DFT results

compound & space group & system & theory & remark & result \\
\hline
the reaction Rh(MeCp)(chd)* → Rh(cyclo[C(CH2)CHCHCHCH])(chd)* + H* on Rh(211) precovered with 7.3 CO per nm² & - & 1.78 nm² cell, chd: 1,3-cyclohexadiene & optB88-vdW//rev-vdW-DF2 & the same calculation in rev-vdW-DF2 missed its lab check on clean surfaces' barriers; the barrier may be too high, as the path starts above the reactants' lowest state & energy barrier for the surface reaction from the adsorbed initial state 0.50 eV; E$_a$,app (from the gas-phase reactant) -2.06 eV; ΔΔE_TS (covered − clean, each vs. gas phase) 0.46 eV \\
titanium trialuminide & #139 & Cr$_\text{Al}$, lowest-energy inequivalent site & r2SCAN & not checked against measurements & heat of solution of chromium (references: bulk Cr and bulk Al) 1.30 eV \\
ruthenium & #194 & atomic S adsorbate on the (0001)-oriented surface, (01-19) vicinal surface, no reconstruction, A/B step alternation, avg. terrace width 10.5 Å, B step (close-packed edge, triangular microfacet), 1 S per 8.1 Å of step length & r2SCAN+rVV10 on rescaled PBEsol geometries & this method missed its lab check & step-edge binding energy E$_b$ (most favourable terrace site to most favourable step site, positive for attraction to the step) 0.07 eV; change in step line energy upon S segregation from the terrace to the step edge -8 meV/Å; log10 of the step-to-terrace site occupancy ratio (most stable site of each, dilute Boltzmann estimate at 25 °C) 1.1; log10 of the step-to-terrace site occupancy ratio (most stable site of each, dilute Boltzmann estimate at 200 °C) 0.7; log10 of the step-to-terrace site occupancy ratio (most stable site of each, dilute Boltzmann estimate at 400 °C) 0.5 \\
a-In–Ga–Zn–O with cation ratio In:Ga:Zn = 1:4:1 & - & O atom (neighbours Ga at 1.87 Å (which has 4 O), Zn at 1.92 Å (4 O), In at 2.21 Å (6 O)), quenched structure 1, no defects, broadening of 1 eV, energy axis shifted so the ZnO peak matches experiment & r2SCAN with half a core hole & not checked against measurements; a learned potential made the glass & peak absorption cross section at the oxygen K edge (1st peak out of 3) 1.13 Mb; σ$_{abs}$ at O K-edge peak 2 of 3 1.09 Mb; maximum cross-section of the 3rd of 3 peaks in the O K-edge absorption spectrum 0.49 Mb \\